DFT-PBEsol gives a freestanding sheet of ZrSnS4 a directional harmonic mean hole mass ⟨1/m_h*⟩⁻¹ of 0.445 m_e.

DFT-PBE predicts that tetragonal ordered Zr0.75Ti0.25O2 (I-42m) ((001)-plane biaxial strain: -0.75%) has a directional harmonic mean hole mass ⟨1/m_h*⟩⁻¹ of 1.692 m_e, a strain energy per atom of 1.913 meV atom⁻¹ and a mean biaxial stress (tension positive) of -3.620 GPa.

PBE+D3(BJ) predicts that monoclinic ordered SnS1.5Se0.5 (Pm) ((100)-plane biaxial strain: +2%) has a directional harmonic mean hole mass ⟨1/m_h*⟩⁻¹ of 0.553 m_e, a strain energy per atom of 7.365 meV atom⁻¹ and a mean biaxial stress (tension positive) of 2.534 GPa.

DFT-PBE predicts that ZnSiS3 (Cc) (-1.5% uniaxial strain along [001]) (remark: doubtful) has a directional harmonic mean hole mass ⟨1/m_h*⟩⁻¹ of 1.390 m_e.